DFT results

With rev-vdW-DF2, we obtain for the (010) surface plane of orthorhombic La$_2$AlSi (lanthanum aluminum silicide) (Pmc2$_1$, orthorhombic) (6.1 Å film) an E$_{vac}$ − E$_F$ of 3.40 eV.
Calculations on the (110) surface plane of tetragonal Ta$_5$W intermetallic (P4/mmm, tetragonal) (4.6 Å film) with LDA yield an E$_{vac}$ − E$_F$ of 4.39 eV.
With HSE06, we obtain for the (001) surface plane of monoclinic Pd$_3$Ni$_2$ intermetallic (C2/c, monoclinic) (8.6 Å film) an E$_{vac}$ − E$_F$ of 4.65 eV.
With r²SCAN, we obtain for the (10-10) surface of MnFeAs (P-62m) (21.4 Å film) an E$_{vac}$ − E$_F$ of 4.23 eV.
With HSE06, we obtain for a thin (110)-oriented layer of ZrNi$_2$Ga intermetallic (about 8 Å thick) an E$_{vac}$ − E$_F$ of 3.81 eV.
Calculations on the (101) surface of Mn2B (I4/mcm) (4.7 Å film) with r²SCAN (remark: doubtful) yield an E$_{vac}$ − E$_F$ of 3.85 eV.
With PBEsol, we obtain for the (110) surface plane of cubic TiW$_3$ intermetallic (Fm$\bar{3}$m, cubic) (4.4 Å film) an E$_{vac}$ − E$_F$ of 4.69 eV.
With vdW-DF-C09, we obtain for the (110) surface plane of cubic ZrNbRu$_2$ intermetallic (Fm$\bar{3}$m, cubic) (6.7 Å film) an E$_{vac}$ − E$_F$ of 4.12 eV.
With r²SCAN, we obtain for the (110) surface plane of tetragonal W$_2$IrRh intermetallic (P4/mmm, tetragonal) (5.8 Å film) an E$_{vac}$ − E$_F$ of 4.66 eV.
Calculations on the (100) surface plane of tetragonal Sr$_2$Pd$_4$As$_3$ (strontium palladium arsenide) (I$\bar{4}$m2, tetragonal) (8.5 Å film) with HSE06 yield an E$_{vac}$ − E$_F$ of 3.83 eV.
With r²SCAN+rVV10, we obtain for a (010)-oriented orthorhombic Nb$_2$Ni$_2$GeSi surface (Pmc2$_1$, orthorhombic) (7.1 Å film) an E$_{vac}$ − E$_F$ of 4.29 eV.
Calculations on the (100) surface plane of tetragonal Y$_2$Pd$_2$In intermetallic (P4/mbm, tetragonal) (7.7 Å film) with HSE06 yield an E$_{vac}$ − E$_F$ of 3.04 eV.